First-principles data

Fe3Si4 (space group No. 12) by PBEsol → lowest zone-center optical phonon frequency (negative if imaginary) 110.3 cm-1
Y4Ag2ZnAl (10-10) surface (space group No. 166), 7.3 Å slab by rev-vdW-DF2 → DOS within ~0.2 eV of E_F 1.065 states/eV per atom
BaGa4Al3 (space group No. 123), mercury at the aluminum position (8-fold site), 1 of 12 replaced by r²SCAN+SOC → DOS within ~0.4 eV of E_F 0.275 states/eV per atom
C3N (space group Cmmm) by HSE06+D3(BJ) → calculated maximum bandgap in the neighbourhood of the Fermi energy 0.220 eV, calculated ε(lowest unoccupied) − ε(highest occupied) 0.220 eV